First-principles data

Compound, Symmetry, System, Method, Result, measured
cobalt aluminum oxide CoAlO3, R-3, -, GW (G₀W₀@PBE), calculated band gap 2.3 eV, -
beta-Ge3N4, P63/m, -1% biaxial strain in the (0001) plane, DFT-HSE06, calculated smallest direct gap 3.448 eV, -
cobalt zinc telluride CoZnTe2, P-3m1, +0.75% uniaxial strain along [11-20], DFT-PBEsol, mean transverse strain -0.292 %, -
ordered HfS0.25Se0.25Te1.5, -, "freestanding sheet, on the lattice of Mo4SSeTe6", DFT-PBE, density of states within about 0.2 eV of the Fermi level 0.397 states/eV per atom, -
Ge5Si9, Cm, -, DFT-PBE, volume 22 Å³ per atom, -
CrBr3, -, sheet, MACE-MPA-0 (machine-learned potential), lowest optical phonon at the zone centre (negative if imaginary) 63.94 cm⁻¹, -
PdNiGe, P3m1, -, DFT-PBE, lattice constant a 4.068 Å; lattice constant c 5.960 Å; density 9.245 g/cm³; mean distance to the nearest neighbour 2.429 Å; shortest distance from Pd to its first shell of neighbours 2.443 Å; longest distance from Pd to its first shell of neighbours 3.230 Å, "PdNiGe (PbFCl type, P4/nmm): density = 9.74 g/cm³ (X-ray density, X-ray diffraction)"
lanthanum aluminum tantalum oxide La2AlTaO7, Cmmm, -, DFT-r2SCAN, mean electron mass 0.33 electron masses, -
VWN2Se2, P4/mmm, +1.5% biaxial strain in the (001) plane, PBE+D3(BJ), "largest spin moment on one atom 1.042 μB; energy relative to the unstrained cell 11.04 meV/atom; mean in-plane stress, positive in tension 8.256 GPa", -
Pb3SnTe4, P4/mmm, "+2.4% biaxial strain in the (001) plane, other dimensions held", PET-OMAD-S (machine-learned potential), "energy relative to the unstrained cell 12.73 meV/atom; mean in-plane stress, positive in tension 2.413 GPa", -
HfSn2SiO8, Cmm2, -2.25% uniaxial strain along [010], DFT-PBEsol, volume 11 Å³ per atom, -
niobium vanadium nitride Nb2VN3, Immm, at 1.5 GPa, DFT-PBEsol, longest distance from V to its first shell of neighbours 2.151 Å; change in volume -0.460 %, -
tantalum tin selenide TaSnSe4, P-3m1, +1.5% biaxial strain in the (0001) plane, PBE+D3(BJ), lattice constant a 3.704 Å; lattice constant c 12.03 Å; density 7.149 g/cm³; mean distance to the nearest neighbour 2.669 Å; shortest distance from Ta to its first shell of neighbours 2.644 Å; longest distance from Ta to its first shell of neighbours 2.644 Å, -
layered hexagonal aluminium nitride, -, started as P63/mmc, DFT-PBE, lattice constant a 3.312 Å; lattice constant c 4.187 Å; density 3.422 g/cm³; mean distance to the nearest neighbour 1.912 Å; shortest distance from Al to another atom 1.912 Å, AlN (P63mc): density = 3.255 g/cm³
CdTe, P63/mmc, -, r²SCAN+rVV10, density of states within about 0.2 eV of the Fermi level 0.151 states/eV per atom; mean Fermi velocity 4.619 10⁵ m/s, -
CuCsClI, P4/mmm, -, PET-OMAD-S (machine-learned potential), shear modulus (Hill average) 6.62 GPa; Young's modulus (Hill average) 17.54 GPa; elastic constant C11 16.23 GPa; elastic constant C12 13.52 GPa; elastic constant C13 6.82 GPa; elastic constant C33 88.11 GPa, -